Simulation summary

r2SCAN run on Au1 V1 (space group #129), neutral Oᵢ, 32-atom host supercell, chemical potentials taken from the elemental phases finished: defect formation enthalpy ΔH_f = 1.6 eV
PBEsol run on Ba2 P1 Sb2 Sc2 (space group #139) finished: N(E) within ~0.2 eV of E_F = 0.853 states/eV per atom, polycrystalline shear modulus in the Voigt-Reuss-Hill approximation = 27.12 GPa, E_Hill = 67.94 GPa, C11 = 124.5 GPa, C12 = 21.51 GPa, C13 = 11.95 GPa
r2SCAN run on Al1 Cu1 Pt2 (space group #47), neutral Va_Al, 32-atom host supercell, chemical potentials taken from the elemental phases (remark: doubtful) finished: defect formation enthalpy ΔH_f = 3.2 eV
rigid-ion Morse (force field) run on delafossite ScCuO₂ (space group #166), (112̄0)-oriented surface, 6.4 Å slab finished: surface energy per unit area = 1.1 J m-2
PBEsol run on PdTeI2, S substituting for I (2-fold site) in a sheet, 25% S finished: N(E) within ~0.4 eV of E_F = 0.531 states/eV per atom
vdW-DF2 run on Hf1 Se8 Sn2 Zr1 (space group #164), As_Se (site 2 of 4), 1 of 24 replaced (remark: doubtful) finished: substitution energy = 1.4 eV
PET-MAD-S 1.6 (machine-learned potential) run on Mg5 Zn4 (space group #139), (100)-oriented surface, 4.4 Å slab finished: surface energy per unit area = 0.9 J m-2
r2SCAN run on O5 Sc2 Si1 (space group #141), neutral Va_O (4-fold site), 32-atom host supercell, chemical potentials taken from the elemental phases finished: defect formation enthalpy ΔH_f = 7.3 eV
HSE06 run on O2 Sn1 Zn1 (space group #6), (010)-oriented surface, 8.5 Å slab finished: theoretical direct gap E_g,dir = 2.052 eV
r2SCAN run on Co8 V1 (space group #139) (remark: doubtful) finished: total magnetic moment per atom = 1.3 μB per atom
r2SCAN run on FePtCu (space group Imm2), neutral Fe-on-Cu antisite, 27-atom cell finished: N(E) within ~0.4 eV of E_F = 0.533 states/eV per atom, spin polarization near the Fermi level = -48.53 %, cell spin magnetic moment = 34.47 μB, largest atomic spin magnetic moment = 3.286 μB
r2SCAN run on Y3Se2 (space group R-3m) finished: N(E) within ~0.2 eV of E_F = 0.831 states/eV per atom
r2SCAN run on Cu2MoSe4 (space group I-42m), sheet, 4 layers finished: electron affinity (EA) = 4.4 eV
PBEsol run on In3 La1 Y2 (space group #123), (110)-oriented surface, 5.3 Å slab finished: N(E) within ~0.2 eV of E_F = 0.924 states/eV per atom
HSE12s run on Ta11Mo5 (space group Pm) finished: N(E) within ~0.4 eV of E_F = 0.886 states/eV per atom
HSE06 run on NbSi4C5 (space group I-4m2), neutral Si vacancy (site 2 of 2), 50-atom cell, from the pure elements (remark: doubtful: it includes the strain energy of another functional's geometry) finished: defect formation enthalpy ΔH_f = 4.3 eV